Computed values

When a neutral Hf antisite on the Mg site in C4HfMgOs2 [P4mm, no. 99] (calculated in a cell of 32 atoms) is calculated with DFT-r2SCAN, the density of states within about 0.4 eV of the Fermi level is 0.375 states/eV per atom.
When AsGa3PSb [P3m1, no. 156] is calculated with DFT-PBEsol, the formation energy is -0.2 eV per atom.
When MoN2W [Pnnm, no. 58] is calculated with DFT (LDA), the lattice constant a is 4.874 Å, the lattice constant b is 5.662 Å, the lattice constant c is 2.811 Å, the density is 13.18 g/cm³, the mean distance to the nearest neighbour is 2.151 Å and the shortest distance between two atoms is 2.151 Å.
When MnSb [P63/mmc] is calculated with DFT-PBEsol, the lattice constant a is 4.008 Å, the lattice constant c is 5.490 Å, the density is 7.683 g/cm³, the mean distance to the nearest neighbour is 2.690 Å and the shortest distance between two atoms is 2.690 Å. Experimentally, MnSb (P63/mmc) has a = 4.12, c = 5.78 Å (NiAs type, composition may deviate from nominal) and a density of 6.9 g/cm³ (hexagonal, 298 K).
When a neutral Pt antisite on the Ge site (9-fold site) in Ge2PtZr [Pmn2_1, no. 31] (calculated in a cell of 32 atoms) is calculated with DFT-PBEsol, the mean outward shift of the defect site's first shell of neighbours is -0.024 Å and the largest shift of a host atom is 0.265 Å.
We ran DFT-PBEsol on an As dopant on a Sn site (site 3 of 4) in GeSiSn2 [P3m1, no. 156] (1/16 substitution) and found that its lattice constant a is 4.247 Å, its lattice constant c is 14.04 Å, its mean distance from the doped site to its 4 nearest neighbours is 2.617 Å and its change in volume per atom is -0.923 %.
When S substituting for I (next to 6 Na) in KNa3I4 [Pm-3m] (1 in 16) is calculated with HSE06+D3(BJ), the net spin moment of the cell is 1 μB and the largest spin moment on one atom is 0.493 μB.
We ran DFT (LDA) on In2N6Sc3Y [C2/m, no. 12] (remark: doubtful: it includes the strain energy of another functional's geometry) and found that its formation energy is -1.7 eV per atom.
We ran AM05 on O4TiZr(001) [C2/m, no. 12] (film thickness 6.5 Å) and found that its ionization potential is 8.1 eV.
When Ba2O9Sn3Sr [P-3m1, no. 164] is calculated with AM05 (remark: doubtful: it includes the strain energy of another functional's geometry), the formation energy is -2.2 eV per atom.
We ran DFT-HSE06 on Al3As2Sb(100) [Imm2, no. 44] (film thickness 8.3 Å) and found that its ionization potential is 5.7 eV.
We ran DFT-PBE on B2 AlCo(110) (film thickness 6.0 Å) (remark: doubtful: it includes the strain energy of another functional's geometry) and found that its surface energy is 2.2 J/m².
When the (101) surface of Ni2TlS2 [I4/mmm] (10.7 Å film) is calculated with DFT-r2SCAN, the density of states within about 0.2 eV of the Fermi level is 0.866 states/eV per atom.
When a freestanding sheet of AlCl3 [C2/m, no. 12] (2L) is calculated with PBE+D3(BJ), the calculated band gap is 5.4 eV.
We ran DFT-PBE on NbRu2Ta(110) [P4/mmm, no. 123] (film thickness 4.3 Å) and found that its density of states within about 0.2 eV of the Fermi level is 1.178 states/eV per atom.
When As5B2In4P [P1, no. 1] is calculated with DFT-r2SCAN (remark: doubtful: it includes the strain energy of another functional's geometry), the formation energy is -0.1 eV per atom.
We ran RPBE on RhSi(010) [P2_1/c, no. 14] (film thickness 9.2 Å) (remark: doubtful: it includes the strain energy of another functional's geometry) and found that its surface energy is 1.6 J/m².
We ran RPBE on a sheet of YBi3O4Cl4 and found that its calculated band gap is 3.1 eV.
We ran DFT-PBE on the (100) surface of MgCd4Te5 [Imm2] (4.7 Å film) and found that its electron affinity is 3.4 eV.
When a Si dopant on a Sb site (4-fold site) in K2S7Sb4 [C2/c, no. 15] (1/8 substitution) is calculated with DFT-r2SCAN, the mean distance from the doped site to its 4 nearest neighbours is 2.139 Å and the change in volume per atom is -1.601 %.
When a Se dopant on a P site in Al4As2PSb [Pmm2, no. 25] (1/4 substitution) is calculated with DFT-PBEsol (remark: doubtful), the net spin moment of the cell is 0.259 μB and the largest spin moment on one atom is 0.005 μB.
We ran DFT-PBE on chalcopyrite CuGaSe2 (remark: doubtful: it includes the strain energy of another functional's geometry) and found that its formation energy is -0.5 eV per atom. Experimentally, it has a formation enthalpy of -316.6 kJ/mol.
When a freestanding sheet of Ge2Sb2Se5 [P-3m1, no. 164] (layer count 1) is calculated with DFT (LDA) (remark: doubtful: it includes the strain energy of another functional's geometry), the formation energy is -0.2 eV per atom.
When a freestanding sheet of Br6Cu2Re [R-3, no. 148] (layer count 1) is calculated with rev-vdW-DF2, the calculated band gap is 0.3 eV.